Simulation summary

Calculations on Co on C's site in 3C-SiC (space group F-43m) (charge +2, 1 unpaired electron, Co relaxed off the site, like an interstitial beside a vacancy) with r2SCAN (remark: rough, as a distortion around the defect is nearly unstable) yield a stretching force constant between Co and C (the 2 nearest C among the neighbors of Co and of its starting site) of 4.7 eV/Å², a stretching force constant between Co and Si (the nearest Si among the neighbors of Co and of its starting site) of 10.4 eV/Å², a stretching force constant between Co and Si (the 2nd to 3rd nearest Si among the neighbors of Co and of its starting site) of 11.9 eV/Å², a stretching force constant between Co and C (the 3rd nearest C among the neighbors of Co and of its starting site) of 4.9 eV/Å² and a stretching force constant between Co and Si (the 4th nearest Si among the neighbors of Co and of its starting site) of -2.1 eV/Å².